crystal  space group  functional  result
tetragonal Ta2ReBe2  P4/mbm  r²SCAN  interband ε2 (0.5 eV) 35; interband ε2 (0.75 eV) 33; interband ε2 (1 eV) 25; interband ε2 (1.25 eV) 25; interband ε2 (1.5 eV) 28; interband ε2 (2 eV) 25
anti-Ruddlesden-Popper Na4OI2  -  r²SCAN  mean Bader charge (Na) 0.85 e; mean Bader charge (O) -1.62 e; mean Bader charge (I) -0.89 e
orthorhombic Ca2HfO4  Pbca  r²SCAN  field gradient Vzz (Ca) 2.27 ×10²¹ V/m²; field gradient's asymmetry (Ca) 0.14; quadrupole coupling size (Ca) 2.24 MHz; highest NQR line (Ca) 0.479 MHz; field gradient Vzz (Hf) -13.6 ×10²¹ V/m²; field gradient's asymmetry (Hf) 0.40
orthorhombic V11Ga  Immm  r²SCAN  bulk modulus 145 GPa
orthorhombic In3VF6  Pnnm  r²SCAN+U  electron density of states mass 14 m_e; effective density of conduction states at 300 K 1.3e+21 per cm³; distance to the next conduction band of its spin 0.00 eV; distance to the conduction bottom of the other spin 0.38 eV; hole mass 0.60 m_e; hole density of states mass 1.1 m_e
monoclinic Tm5S7  C2/m  r²SCAN  volume 21.7 Å³ per atom
HfZr2Ni2AuZn3  Amm2  r²SCAN  electrons per atom (filled shells, Au 5d) 9.6; band centre from the Fermi level (filled shells, Au 5d) -5.52 eV; electrons per atom (filled shells, Zn 3d) 9.9; band centre from the Fermi level (filled shells, Zn 3d) -7.38 eV
trigonal KNaTeF6  P312  r²SCAN  quadrupole coupling size (Na) 1.31 MHz; highest NQR line (Na) 0.655 MHz; field gradient Vzz (Te) 2.26 ×10²¹ V/m²; field gradient's asymmetry (Te) 0.00; field gradient Vzz (F) 8.71 ×10²¹ V/m²; field gradient's asymmetry (F) 0.09